First-principles data

At the DFT (PBEsol) level, rhombohedral Ca₄In₄SbAs₃ (R3m) shows a calculated density of 4.841 g/cm^3, an avg. NN distance rNN of 2.856 Å, a unit cell dimension a of 8.370 Å, a unit-cell parameter c of 16.39 Å, an average distance between Sb and its 7 nearest neighbours of 3.078 Å and an average distance between As and its 7 nearest neighbours of 3.001 Å. At the DFT-LDA level, alpha-trisilicon tetranitride (P31c) shows a calculated density of 3.226 g/cm^3, an avg. NN distance rNN of 1.720 Å, a unit cell dimension a of 7.720 Å, a unit-cell parameter c of 5.596 Å and an average distance between Si and its 4 nearest neighbours of 1.728 Å. Experiment gives it a density of 3.2 g/cm³ (α, ceramic, hot pressed) and a = 7.748, c = 5.618 Å (hexagonal, 298 K, hexagonal form with the longer c axis). According to DFT (r2SCAN), Y4CaCdSe8 (F-43m) has a calculated density of 4.536 g/cm^3, an avg. NN distance rNN of 2.773 Å, a unit cell dimension a of 11.86 Å, an average distance between Ca and its 4 nearest neighbours of 2.786 Å and an average distance between Cd and its 4 nearest neighbours of 2.705 Å. According to DFT (PBE), monoclinic BaSrAlGa₇ (Cm) has a calculated density of 5.430 g/cm^3, an avg. NN distance rNN of 2.795 Å, a unit cell dimension a of 11.88 Å, a b of 4.541 Å, a unit-cell parameter c of 9.072 Å and a conventional unit cell angle β of 112.3 °. According to DFT (PBE), TaTiAl8 (P2/m) has a calculated density of 4.386 g/cm^3, an avg. NN distance rNN of 2.790 Å, a unit cell dimension a of 5.089 Å, a b of 2.964 Å, a unit-cell parameter c of 11.30 Å and a conventional unit cell angle β of 98.87 °. According to DFT (PBE), monoclinic GaBAl₆N₈ (Cm) has a calculated density of 3.622 g/cm^3, an avg. NN distance rNN of 1.821 Å, a unit cell dimension a of 11.21 Å, a b of 3.077 Å, a unit-cell parameter c of 10.67 Å and a conventional unit cell angle β of 117.9 °. According to DFT-LDA, rhombohedral InGa₂AlO₆ (R3) has a calculated density of 6.362 g/cm^3, an avg. NN distance rNN of 1.919 Å, a unit cell dimension a of 5.029 Å, a unit-cell parameter c of 13.49 Å, an average distance between In and its 6 nearest neighbours of 2.149 Å and an average distance between Ga and its 6 nearest neighbours of 2.001 Å. According to DFT (r2SCAN), tetragonal Y₅Sc₃In₄N₁₂ (I4̄m2) has a calculated density of 6.302 g/cm^3, an avg. NN distance rNN of 2.307 Å, a unit cell dimension a of 4.739 Å, a unit-cell parameter c of 28.32 Å, an average distance between Sc and its 6 nearest neighbours of 2.333 Å and an average distance between Y and its 6 nearest neighbours of 2.381 Å. According to DFT (r2SCAN), orthorhombic Hf₂ZrW₂N₅ (Imm2) has a calculated density of 13.31 g/cm^3, an avg. NN distance rNN of 2.193 Å, a unit cell dimension a of 3.131 Å, a b of 4.411 Å, a unit-cell parameter c of 16.00 Å and an average distance between W and its 6 nearest neighbours of 2.212 Å. According to DFT (PBE), tetragonal Ba₃SrF₄Cl₄ (I4mm) has a calculated density of 4.260 g/cm^3, an avg. NN distance rNN of 2.793 Å, a unit cell dimension a of 6.200 Å, a unit-cell parameter c of 14.55 Å, an average distance between Ba and its 4 nearest neighbours of 2.688 Å and an average distance between Sr and its 4 nearest neighbours of 2.510 Å. At the DFT (PBEsol) level, triclinic Ba₄Si₃GeO₁₂ (P1) shows a calculated density of 4.640 g/cm^3, an avg. NN distance rNN of 1.841 Å, a unit cell dimension a of 4.565 Å, a b of 5.611 Å, a unit-cell parameter c of 12.55 Å and an average distance between Ge and its 4 nearest neighbours of 1.766 Å. At the DFT-LDA level, tetragonal B₂SbP (P4̄m2) shows a calculated density of 5.123 g/cm^3, an avg. NN distance rNN of 2.049 Å, an average distance between Sb and its 4 nearest neighbours of 2.196 Å and an average distance between P and its 4 nearest neighbours of 2.000 Å. At the DFT (PBEsol) level, Ge2Hf3SiN8 (Pm) shows a calculated density of 6.979 g/cm^3, an avg. NN distance rNN of 1.869 Å, a unit cell dimension a of 8.194 Å, a b of 3.220 Å, a unit-cell parameter c of 8.209 Å and a conventional unit cell angle β of 115.6 °. According to DFT (PBE), cubic CeZr₃O₈ (Pm3̄m) has a calculated density of 6.379 g/cm^3, an avg. NN distance rNN of 2.242 Å, a unit cell dimension a of 5.205 Å, an average distance between Ce and its 8 nearest neighbours of 2.313 Å and an average distance between Zr and its 8 nearest neighbours of 2.235 Å. At the DFT (PBE) level, tetragonal ZnCdO₂ (P4̄m2) shows a calculated density of 6.036 g/cm^3, an avg. NN distance rNN of 2.064 Å, an average distance between Zn and its 4 nearest neighbours of 2.014 Å and an average distance between Cd and its 4 nearest neighbours of 2.212 Å. At the DFT (PBEsol) level, monoclinic Ge₂BiSbTe₅ (Cm) shows a calculated density of 6.710 g/cm^3, an avg. NN distance rNN of 2.854 Å, a unit cell dimension a of 13.46 Å, a b of 6.051 Å, a unit-cell parameter c of 9.485 Å and a conventional unit cell angle β of 134.5 °.